Calculations on FrNa2LiCu2P2 [#12] with DFT (PBEsol) yield a mean atomic volume of 23.5 A^3/atom.

With DFT (r2SCAN), we obtain for TiNbW2Al12 [#47] (+1% strain applied along the [100] axis) an average DOS within approximately ±0.4 eV of the Fermi level of 0.312 states/eV per atom, an energy relative to the unstrained structure of 0.883 meV per atom and a uniaxial tensile stress (negative in compression) of 1.778 GPa.